DFT results

* gas-phase dissociative electron attachment e⁻ + MgCp(OtBu) → Mg(OtBu)⁻ + Cp: B2GP-PLYP-D3(BJ)//ωB97X-D3(BJ) (remark: not checked against measurements) thermodynamic threshold (T = 0 K) 2.38 eV